Calculated properties

Ru in Al at 650 K by DFT (r2SCAN) -> segregation energy at the deepest site -0.571 eV, volume added per dissolved atom -7.59 Å³